Calculations on an O vacancy near the interface of SiO2 on Si0.5Ge0.5(001) strained to Si (0.1 Å into the Si0.5Ge0.5 from interface 2, at a site bonded to 2 Si) with TASK (remark: one site in one model; shallow levels aren't counted) yield a stable charge state q for E_F anywhere in the Si0.5Ge0.5 band gap of 0.00 e.